DFT results

- gas-phase protolysis Si(CH3)3(N(CH3)2) + HI → SiI(CH3)3 + HN(CH3)2: ωB97M-V//ωB97X-D3(BJ) Eckart tunneling correction factor for the highest transition state at 100 °C 1, Eckart tunneling correction factor for the highest transition state at 200 °C 1, Eckart tunneling correction factor for the highest transition state at 300 °C 1, Eckart tunneling correction factor for the highest transition state at 400 °C 1